InBi3Te4(100) surface (I4/mmm, no. 139), d_slab = 16.0 Å by SevenNet-l3i5 (machine-learned potential) => γ_surf 0.11 J m⁻²
Au2Cu3Al2(001) surface (C2/m, no. 12), d_slab = 12.6 Å by hybrid DFT (HSE06) (remark: doubtful: it includes the strain energy of another functional's geometry) => γ_surf 1.30 J m⁻²
BaGeP2 (I-42d), (110) surface, 15.2 Å film by DFT (r2SCAN) => γ_surf 0.49 J m⁻²
Sc4Pt3Ga(11-20) surface (R-3m, no. 166), d_slab = 9.3 Å by hybrid DFT (HSE06) (remark: doubtful: it includes the strain energy of another functional's geometry) => γ_surf 1.24 J m⁻²
FeCo4(110) surface (I4/m, no. 87), d_slab = 13.2 Å by PET-OMat-S (machine-learned potential) => γ_surf 2.52 J m⁻²
Ti4SnPN2(11-20) surface (P-6m2, no. 187), d_slab = 4.7 Å by hybrid DFT (HSE06) (remark: doubtful: it includes the strain energy of another functional's geometry) => γ_surf 1.74 J m⁻²
LaGa3Al (I4mm), (100) surface, 11.2 Å film by rMS-RPBEl (remark: doubtful: it includes the strain energy of another functional's geometry) => γ_surf 0.65 J m⁻²
VHfTaC3(100) surface (I4mm, no. 107), d_slab = 7.8 Å by DFT-PBEsol => γ_surf 3.32 J m⁻²
YAuBi2(100) surface (P4/nmm, no. 129), d_slab = 9.2 Å by HSEsol (remark: doubtful: it includes the strain energy of another functional's geometry) => γ_surf 0.79 J m⁻²
LaAgZn2(001) surface (Pnma, no. 62), d_slab = 10.2 Å by DFT-PBEsol => γ_surf 0.99 J m⁻²
Na2ZnPH(100) surface (P21/m, no. 11), d_slab = 6.0 Å by DFT (LDA) (remark: doubtful: it includes the strain energy of another functional's geometry) => γ_surf 0.40 J m⁻²
ZnSe (R3m), (11-20) surface, 10.0 Å film by optB88-vdW (remark: doubtful: it includes the strain energy of another functional's geometry) => γ_surf 0.54 J m⁻² [experiment: ZnSe (F-43m): surface energy = 0.6 J/m² ((110) face, fracture energy, fracture experiments)]
SrCu3Si2(10-10) surface (P63/mmc, no. 194), d_slab = 3.5 Å by optPBE-vdW (remark: doubtful: it includes the strain energy of another functional's geometry) => γ_surf 1.04 J m⁻²
Ba2As(100) surface (I4/mmm, no. 139), d_slab = 7.4 Å by optB88-vdW (remark: doubtful: it includes the strain energy of another functional's geometry) => γ_surf 0.50 J m⁻²
La3Bi2S(11-20) surface (P-3m1, no. 164), d_slab = 6.7 Å by r2SCAN+SOC (remark: doubtful: it includes the strain energy of another functional's geometry) => γ_surf 0.91 J m⁻²
K2GeF6(110) surface (Fm-3m, no. 225), d_slab = 8.7 Å by GAM (remark: doubtful: it includes the strain energy of another functional's geometry) => γ_surf 0.17 J m⁻²
ZrMn2B2(100) surface (I4/mmm, no. 139), d_slab = 10.1 Å by hybrid DFT (HSE06) (remark: doubtful: it includes the strain energy of another functional's geometry) => γ_surf 1.85 J m⁻²
Pd13Si2 (P-1), (100) surface, 9.7 Å film by hybrid DFT (HSE06) (remark: doubtful: it includes the strain energy of another functional's geometry) => γ_surf 1.54 J m⁻²
MgAgCl3 (R-3), (11-20) surface, 6.5 Å film by DFT (r2SCAN) => γ_surf 0.26 J m⁻²
BeHg3Te4 (I-42m), (100) surface, 12.6 Å film by DFT (r2SCAN) (remark: doubtful: the cells may differ in a second way, such as a distortion that only some of them made, so their differences needn't come from the stated change) => γ_surf 0.44 J m⁻²
Cs2Pt3Te4 (Fmmm), (110) surface, 12.1 Å film by DFT-PBEsol => γ_surf 0.71 J m⁻²
Ti2GaN(11-20) surface (R3m, no. 160), d_slab = 5.9 Å by HISS (remark: doubtful: it includes the strain energy of another functional's geometry) => γ_surf 2.22 J m⁻²
CaMgAuIn(110) surface (C2/m, no. 12), d_slab = 8.2 Å by rMS-RPBEl (remark: doubtful: it includes the strain energy of another functional's geometry) => γ_surf 0.91 J m⁻²
Au4Cu4In(100) surface (I4/m, no. 87), d_slab = 16.1 Å by DFT-PBEsol => γ_surf 1.08 J m⁻²